First-principles data

[rev-vdW-DF2] Mo4SeTe7 (space group P3m1, trigonal), (0001) biaxial strain, ε_∥ = -3.6%, ε_⊥ = 0 (remark: doubtful: two programs disagree under rev-vdW-DF2): hole eff. mass (directional harmonic avg.) = 0.786 m₀
[MACE-MPA-0 (machine-learned potential)] rock-salt CdTe (space group Fm-3m), -1.5% biaxial strain in the (110) plane: energy relative to the unstrained structure = 2.937 meV/atom, mean in-plane stress σ_∥ (positive = tensile) = -1.094 GPa